First-principles data

ordered Ga0.25Al0.75P0.75As0.25 (Amm2) / r2SCAN+SOC / formation enthalpy: -0.66 eV/atom